First-principles data

With PBEsol ΔSCF on r²SCAN+rVV10 geometries, we obtain for an F atom (bonded to Si; one of 2 alike) of intact adsorbed SiF2 on OH/H-terminated Si(100)-(2×1) (one of each per dimer, all OH on the same side of the dimer row) (coverage 0.85 per nm²) (remark: not checked against measurements; the surface is metastable, as it has a lower form; at best metastable, as a reacted form is lower) a F 1s XPS chemical shift referenced to the F atom bonded to Si in the free SiF2 molecule of -3.44 eV. Calculations on a Hf atom (bonded to 6 O at 1.94 to 2.22 Å; 2.4 Å from the defect's centre; 0.7 Å into the amorphous HfO2 from the interface) at an O vacancy (charge +2; 1.3 Å into the amorphous In2O3 from the interface) in a stack of HfO2 on In2O3 (both amorphous) with hybrid DFT (HSE06) (remark: one small model of the interface; includes a wider rearrangement of the stack) yield a ground-state Hf partial charge from intrinsic atomic orbitals of 1.52 e.